DFT results

When TaW5Mo (Fmm2) (-3% isotropic strain within the (001) plane) is calculated with HSE, the calculated band-gap energy is 0.0 eV.

We ran mBJ on C4Si (R3m) (+2.4% [0001] uniaxial strain) and found that its calculated band-gap energy is 2.1 eV.

We ran RS-DDH on Zr2N2O (Cmc21) (using the Ti2N2O cell parameters) and found that its calculated band-gap energy is 1.6 eV.

We ran vdW-DF2 on C4H8N10O8 (P-1) and found that its calculated band-gap energy is 2.6 eV.

When CsNbS2 (P-6m2) is calculated with r2SCANh+SOC, the calculated band-gap energy is 0.7 eV.

When UBiTe (P4/nmm) (+1% isotropic strain within the (001) plane) is calculated with HSE, the calculated band-gap energy is 0.0 eV.

When SnSi6CGe6 (R3m) is calculated with GGA-PBEsol, the calculated band-gap energy is 0.0 eV.

When dimorphite (As4S3) (at 2 gigapascals) is calculated with HSE06+D3, the calculated band-gap energy is 2.5 eV.